At the r²SCAN level, monoclinic Zr5Te3S (space group Cm) shows an average bond length from Te to its 6 closest atoms of 2.964 Å and an average bond length from S to its 6 closest atoms of 2.697 Å.

At the GGA-PBEsol level, monoclinic Na2LaYTe4 (space group P2/m) shows an average bond length from Te to its 6 closest atoms of 3.179 Å.

According to rev-vdW-DF2, monoclinic Ga6S6TeSe2 (space group C2/m) has an average bond length from Te to its 6 closest atoms of 2.868 Å and an average bond length from Se to its 6 closest atoms of 2.824 Å.

According to HSE, Na4Al2Sc2Te5Se3 (space group Cm) has an average bond length from Te to its 6 closest atoms of 2.996 Å and an average bond length from Se to its 6 closest atoms of 2.964 Å.